Computed values

According to HSE, a (10-1)-oriented surface of double perovskite Y2NiMnO6 (terminated by O over O and O, from the bulk band edges) has a CBM depth below vacuum of 3.52 eV.

According to HSE, the (001) surface of BaCu2Si2O7 in Pnma (ending in 2 O over 2 Cu, from the bulk band edges) has an ionisation energy of 7.02 eV.

According to r²SCAN+rVV10 with HSE06 band edges, a Se vacancy in triclinic ZnIn2Te3Se in No. 1 (growth conditions giving the lowest defect formation energy) (remark: further charges may be stable) has an energy of defect formation with the Fermi level at the gap centre of 1.52 eV.

According to HSE, a (110)-oriented surface of fergusonite YTaO4 in No. 15 (terminated by YO over O, from the bulk band edges) has an ionisation energy of 6.30 eV.

According to HSE, the (01-12) surface of GeSiO4 in P3121 (ending in O over O, from the bulk band edges) has a CBM depth below vacuum of 2.84 eV.

At the r²SCAN+rVV10 level, monoclinic Ni3RhTe8 in No. 12 shows a calculated monolayer bandgap Eg of 0.00 eV.

According to HSE, Ba vacancy in Ba5Si2N6 in P212121 (site 4a at 0.17 0.74 0.23) has an ε(1-/2-) − Ev of 0.80 eV and an Ec − ε(1-/2-) of 1.68 eV.

According to HSE, a complex of Si substituting for Hf and an O self-interstitial in monoclinic HfO2 in No. 14 has an ε(2+/1+) − Ev of 0.55 eV, an Ec − ε(2+/1+) of 5.14 eV, an ε(1+/0) − Ev of 1.14 eV, a donor ionization energy (1+/0) of 4.54 eV, an ε(0/2-) − Ev of 2.48 eV and an Ec − ε(0/2-) of 3.20 eV.